Calculations on dissociation of adsorbed SiCl3N(CH3)2 into SiCl2N(CH3)2* and Cl* on Si-terminated NiSi2(111) with optB88-vdW//rev-vdW-DF2 (remark: the same calculation in rev-vdW-DF2 missed its lab check) yield an activation energy from the adsorbed reactant of 0.84 eV and an ETS relative to the gas-phase reactant of 0.09 eV. With rev-vdW-DF2, we obtain for the decomposition of the MoO adsorbate to Mo and O adatoms on silicon-terminated tetragonal MoSi2(112) (remark: this method missed its lab check; the saddle has no imaginary mode on a rigid slab; a much lower path may exist) an activation energy from the adsorbed reactant of 1.15 eV. With RPBE//rev-vdW-DF2, we obtain for the elementary step CH2* → CH* + H* on the Ru/Si-terminated (110) surface of RuSi in the CsCl structure type an activation energy from the adsorbed reactant of 0.28 eV. Calculations on the reaction B2* → 2 B* on Ni-terminated δ-Ni2Si(100) (axes b < a < c) with optB88-vdW//rev-vdW-DF2 (remark: the same calculation in rev-vdW-DF2 missed its lab check; the saddle has no imaginary mode on a rigid slab; the surface itself rearranges) yield an activation energy from the adsorbed reactant of 0.45 eV. Calculations on the reaction Mo(N(CH3)2)3* → Mo(N(CH3)2)2* + N(CH3)2* on Mo/N-terminated β-Mo2N(001) with rev-vdW-DF2 (remark: this method missed its lab check; the program warned about an electronic state) yield an activation energy from the adsorbed reactant of 0.88 eV. Calculations on the reaction Al(C2H5)(Cp)* → Al(Cp)* + C2H5* on Al/Co-terminated CoAl(110) with r2SCAN+rVV10//rev-vdW-DF2 (remark: the same calculation in rev-vdW-DF2 missed its lab check; the slab's lower magnetic state isn't used) yield an activation energy from the adsorbed reactant of 1.07 eV. With r2SCAN+rVV10//rev-vdW-DF2, we obtain for the reaction BH3* → BH2* + H* on Mo(110) precovered with 23.2 B per nm² (1.12 nm² cell) (remark: the same calculation in rev-vdW-DF2 missed its lab check on clean surfaces' barriers) an activation energy from the adsorbed reactant of 0.13 eV, an ETS relative to the gas-phase reactant of -1.96 eV and a change in apparent activation energy relative to the clean surface, both measured from the gas phase of 0.86 eV. With rev-vdW-DF2, we obtain for the reaction RuO(chd)* → RuO* + chd* on Ru(10-11) (chd: 1,3-cyclohexadiene) (remark: this method missed its lab check; the path may rise further; only an estimate, as no saddle converged) an activation energy from the adsorbed reactant of 1.04 eV.